First-principles data

LDA run on bilayer BN (0° twist, sliding from Ab Bc to Ab Ca), under +4% biaxial strain, stacking listed bottom to top, anions in uppercase (remark: not checked against measurements) finished: monolayer C11^2D = 229.6 N/m, monolayer C12^2D = 29.3 N/m
LDA run on R-type MoS₂ homobilayer switching from AbA BcB to AbA CaC stacking by interlayer sliding, under +4% biaxial strain, stacking listed bottom to top, anions in uppercase (remark: not checked against measurements) finished: monolayer C11^2D = 109.7 N/m, monolayer C12^2D = 26.8 N/m
LDA run on a bilayer of α-In2Se3 (fourfold side down) on α-In2Se3 (fourfold side up) sliding from AcBbA BcCaB to AcBbA CaAbC stacking, under a vertical pressure of 1 GPa, sites lettered from the bottom, anions in capitals (remark: not checked against measurements) finished: monolayer C11^2D = 71.7 N/m, monolayer C12^2D = 30.3 N/m
LDA run on R-type MoSe₂ homobilayer switching from AbA BcB to AbA CaC stacking by interlayer sliding, 1 GPa out-of-plane compression, bottom-to-top site notation, anions capitalized (remark: not checked against measurements) finished: monolayer C11^2D = 124.4 N/m, monolayer C12^2D = 26.0 N/m
r2SCAN+rVV10 run on an antiparallel bilayer of HfSe2 sliding from AbC AcB to AbC BaC stacking, under a vertical pressure of 1 GPa, sites lettered from the bottom, anions in capitals (remark: not checked against measurements) finished: monolayer C11^2D = 78.9 N/m, monolayer C12^2D = 14.5 N/m
LDA run on antiparallel PtSe₂ bilayer undergoing an interlayer translation from the AbC AcB to the AbC BaC registry, 8 GPa out-of-plane compression, bottom-to-top site notation, anions capitalized (remark: not checked against measurements) finished: monolayer C11^2D = 75.3 N/m, monolayer C12^2D = 20.8 N/m